Simulation summary

ScNb6Cl18 in R-3, rhombohedral by r²SCAN+rVV10 shifted to the HSE06 gap → ordinary refractive index at 589 nm 2.64, n_c(589 nm) 2.65